Computed values

At the r²SCAN level, tetragonal K4Na4SOSe2 (I4mm) (remark: doubtful: the cell and its end members may not have kept one structure) shows an alloy formation enthalpy from the P4mm parent compounds K2Na2SSe and K2Na2OSe of 0.467 meV atom⁻¹.